DFT results

## LuScAs2O8 [I-4m2], +1.5% shear strain between [001] and [100]
DFT-r2SCAN results
remark: without LO-TO splitting
highest phonon wavenumber at q = 0 (without LO–TO splitting): 916 cm^-1

## Ga1 N3 Sc2 [I4/mmm, no. 139], +2% biaxial strain in the (001) plane, other dimensions held
DFT-HSE06 results
theoretical smallest valence-to-conduction band gap at the same k-point: 1.636 eV
strain-induced change in total energy: 12.28 meV/atom
average in-plane stress (tensile positive): 8.643 GPa

## KAuI2 [P63/mmc]
DFT-PBEsol results
volume per atom: 54 Å³ per atom

## Ag2 S3 Ti1 [Cmc21, no. 36]
DFT-r2SCAN results
ΔEf: -0.8 eV per atom

## O1 Se1 Ti1 Zr1 [P-6m2, no. 187]
LAK results
volume per atom: 15 Å³ per atom

## ordered Si0.5Sn0.5 [P63mc, no. 186], -0.5% biaxial strain in the (0001) plane
DFT-r2SCAN results
lowest optical-branch frequency at the BZ center (negative for an imaginary mode): 37.40 cm^-1

## gamma-Si3N4 [Fd-3m], +2.4% uniaxial strain along [001], other dimensions held
DFT-r2SCAN results
strain-induced change in total energy: 7.704 meV/atom
σ (uniaxial, tension positive): 12.68 GPa

## beta-cristobalite-type germanium dioxide [I-42d, no. 122], -1.2% uniaxial strain along [001]
DFT-HSE06 results
average lateral strain: 0.394 %

## Ti4NiZn [P4/mmm]
BEEF-vdW results
volume per atom: 16 Å³ per atom

## Na1 Sb1 Te2 [R-3m, no. 166]
DFT-PBEsol results
ΔEf: -0.4 eV per atom

## Sr5Se4Te [Immm], +1.2% uniaxial strain along [001]
DFT-r2SCAN results
strain-induced change in total energy: 0.887 meV/atom
σ (uniaxial, tension positive): 0.735 GPa

## rock-salt indium monoselenide, +3% uniaxial strain along [001]
DFT-r2SCAN results
volume per atom: 25 Å³ per atom